Crystal  Space group  Theory  Remark  Result
cubic SrO(100)/cubic Gd₂O₃(110) heterojunction, coincidence cell 2  -  r2SCAN+rVV10 with HSE06 band edges  4f levels left out  VBO (SrO − Gd₂O₃) 0.261 eV; CBO (SrO − Gd₂O₃) -0.356 eV
TaNbC2  R-3m  r2SCAN  -  D_calc 11.06 g/cc; formation energy ΔEcp relative to the most competing phases 18 meV/atom; atomisation energy per atom 8.07 eV atom⁻¹; DOS(EF) 0.33 per eV per atom
hexagonal YInO₃(101̄0)/cubic ScPtSb(100) heterojunction  -  r2SCAN+rVV10 with HSE06 band edges  -  VBO (YInO₃ − ScPtSb) -3.35 eV; CBO (YInO₃ − ScPtSb) -0.551 eV
I-42d MgGeAs2(100) on Fm-3m Li2Se(110)  -  r2SCAN+rVV10  -  work of separation (WoS) 0.545 J/m2; minimum distance across the interface d_min 2.47 Å; potential step due to the interface dipole 0.474 eV